Calculated properties

ordered GaP0.75As0.25 (space group Amm2), neutral vacant P site (Va_P) (site 1 of 2), relative to the pure elements, supercell of 32 atoms
functional: MACE-MPA-0 (machine-learned potential)
defect formation energy: 2.60 eV

SiGeC2O8 (space group P1)
functional: PBE
remark: doubtful: it includes the strain energy of another functional's geometry
energy of mixing from SiCO4 and GeCO4 in the P1 structure: 10.41 meV/atom

lead zirconium titanium oxide (Pb3ZrTi2O9) (space group Pmm2), neutral vacant O site (Va_O) (site 2 of 6), relative to the pure elements, supercell of 30 atoms
functional: PBEsol
remark: doubtful: it includes the strain energy of another functional's geometry
defect formation energy: 4.77 eV

NiClBr (space group R3m), 2D sheet, 1-layer
functional: r2SCAN
remark: doubtful
ionization potential: 6.61 eV

yttrium scandium nitride (YSc4N5) (space group I4/mmm), (110) slab, 9.1 Å thin film
functional: PW91
remark: doubtful: it includes the strain energy of another functional's geometry
surface energy: 1.05 J/m²

Pd5Al3 (space group Pbam), neutral Pd vacancy (next to 5 Al and 7 Pd), 32-atom cell, Al-rich
functional: PBEsol
defect formation energy: 0.38 eV

SnGeSi4 (space group C2221)
functional: r2SCAN
lattice constant a: 5.668 Å
lattice constant b: 16.96 Å
lattice constant c: 5.657 Å
density: 3.709 g/cm³
mean distance to the nearest neighbour: 2.421 Å
mean distance from Sn to its 4 nearest neighbours: 2.564 Å

FePbGeTaO6 (space group F-43m)
functional: SevenNet-l3i5 (machine-learned potential)
volume: 12.7 Å³ per atom

romarchite (SnO), 2D sheet, 3 layers thick
functional: PBEsol+D3
electron affinity: 3.80 eV
lab value: SnO (P4/nmm): electron affinity = 3.8 eV (printed film about 4 nm thick, UPS)

zirconium tin sulfide (ZrSn2S6), neutral vacant Sn site (Va_Sn) in a sheet, relative to the pure elements, supercell of 27 atoms
functional: SCAN
remark: doubtful: it includes the strain energy of another functional's geometry
defect formation energy: 3.31 eV

tantalum vanadium oxide (TaVO5) (space group P21/m), 2D sheet, 2 layers thick
functional: MACE-MPA-0+D3(BJ) (machine-learned potential)
cleavage energy: 0.36 J/m²

Ag3Cd (space group P63/mmc), neutral Ag-on-Cd antisite, 24-atom cell, Ag-rich
functional: r2SCAN
defect formation energy: -0.02 eV